formula & space group & system & functional & remark & result \\
\hline
BeO (beryllia) & I4/m & +4.5% biaxial strain in the (001) plane, other dimensions held & PET-MAD-S 1.6+D3(BJ) (machine-learned potential) & - & ΔE vs. the undeformed cell 40.26 meV atom⁻¹; average of the two in-plane principal stresses (tension taken as positive) 16.47 GPa \\
LiIn2SbTe2 & I-4m2 & -0.75% biaxial strain in the (110) plane & PBEsol+D3(BJ) & - & ΔE vs. the undeformed cell 0.562 meV atom⁻¹; average of the two in-plane principal stresses (tension taken as positive) -0.295 GPa \\
ordered Mg₀.₂₅Cd₀.₅Hg₀.₂₅Se & I-42m & +2.4% biaxial strain in the (001) plane & r²SCAN & - & ΔE vs. the undeformed cell 4.049 meV atom⁻¹; average of the two in-plane principal stresses (tension taken as positive) 0.936 GPa \\
Pt-Pd compound Pt₃Pd & I4/mmm & +3% biaxial strain in the (001) plane & AM05 & doubtful & ΔE vs. the undeformed cell 14.63 meV atom⁻¹ \\